GFN1-xTB (tight binding) predicts that ordered Ge0.375Si0.625 (R3m) (ε = +1.6% along [0001], all other strain components zero) (remark: without LO-TO splitting) has a top zone-centre optical mode of 432 cm⁻¹.